Calculations on TiInTlKCl6 (R3, no. 146) with r2SCAN meta-GGA yield a magnetic moment of 0.1 μB per atom.
With vdW-DF2, we obtain for Mo14TaZr (Cmmm, no. 65) an average DOS within approximately ±0.4 eV of the Fermi level of 0.593 states/eV per atom.
With optB86b-vdW, we obtain for Ag at the Zn position (Ag_Zn) (site 1 of 4) in Zn4Hg3Te7 (Cm, no. 8) (1/12 substitution) (remark: doubtful: it includes the strain energy of another functional's geometry) a ΔE_sub of 1.0 eV.
Calculations on Sc3PdAl3Si2 (P-62m) with HSE06 hybrid DFT yield an average DOS within approximately ±0.2 eV of the Fermi level of 0.311 states/eV per atom.
With optB88-vdW, we obtain for WRh3 (P63/mmc) an average DOS within approximately ±0.4 eV of the Fermi level of 0.698 states/eV per atom.
With r2SCAN meta-GGA, we obtain for Li3Hg2In3S8 (P-4) an average electron effective mass of 0.23 m_e.
Calculations on Ca2Sr2CdO5 (Cm, no. 8) with r2SCAN meta-GGA yield an average electron effective mass of 0.42 m_e.
With r²SCAN+D3(BJ), we obtain for Sn2TiS6 (P-31m, no. 162) (remark: doubtful: the cell and its end members may not have kept one structure) an energy of mixing ΔE_mix (reference states: SnS2 and TiS2, both in space group P-3m1) of 76.99 meV atom⁻¹.